the YZnGa3 (1 0 0) surface in I4mm (10.4 Å thin film) was studied in DFT-LDA (remark: doubtful: it includes the strain energy of another functional's geometry), where its surface energy equals 1.02 J/m².

Within r²SCAN, the CuIn (1 0 0) surface in I4/m (9.4 Å thin film) is found to have a surface energy of 0.91 J/m².

Within GGA-PBEsol, the (11-20) surface of delafossite ScAgO2 in R-3m (9.6 Å film) is found to have a surface energy of 1.07 J/m².

Within MACE-MPA-0 (machine-learned potential), the (101) surface of AgAl6 in I4/mmm (8.6 Å film) is found to have a surface energy of 0.86 J/m².

Within HSE03, the CoNiSi (1 1 0) surface in Pnma (7.3 Å thin film) (remark: doubtful: it includes the strain energy of another functional's geometry) is found to have a surface energy of 0.94 J/m².

Within r²SCAN+D3(BJ)-ATM, the ZrSnS4 (1 0 0) surface in P21 (6.2 Å thin film) is found to have a surface energy of 0.34 J/m².

Within r²SCAN+SOC, the (100) surface of Rb2CaCl2I2 in I4/mmm (13.3 Å film) (remark: doubtful: it includes the strain energy of another functional's geometry) is found to have a surface energy of 0.21 J/m².

the La2RhAl4Ge2 (1 0 0) surface in I4/mmm (4.3 Å thin film) was studied in HSE (remark: doubtful: it includes the strain energy of another functional's geometry), where its surface energy equals 1.30 J/m².

Within optB88-vdW, the BaIr2As2 (1 0 0) surface in I4/mmm (8.1 Å thin film) (remark: doubtful: it includes the strain energy of another functional's geometry) is found to have a surface energy of 1.07 J/m².

Within r²SCAN+SOC, the iridium(III) sulfide (0 1 0) surface in Pbcn (9.0 Å thin film) (remark: doubtful: it includes the strain energy of another functional's geometry) is found to have a surface energy of 1.45 J/m².

the NiZrP2 (1 0 0) surface in P4/nmm (5.4 Å thin film) was studied in AM05 (remark: doubtful: it includes the strain energy of another functional's geometry), where its surface energy equals 1.91 J/m².

Within GGA-PBEsol, the Au5In2Sb2 (11-20) surface in P-3m1 (8.2 Å thin film) is found to have a surface energy of 0.57 J/m².